## tungsten telluride (WTe₂), atomically thin sheet
r2SCAN+rVV10 results
electron affinity: 3.48 eV

## monoclinic BiSbS₃ in #11, atomically thin sheet, 1-layer
HSE06@PBE results
electron affinity: 4.92 eV

## trigonal YScInN₃(11-20) in #156, thickness t = 10.0 Å
GGA-PBEsol results
electron affinity: 2.73 eV

## trigonal ScCuS₂(11-20) in #156, thickness t = 7.4 Å
HSEsol results
electron affinity: 3.28 eV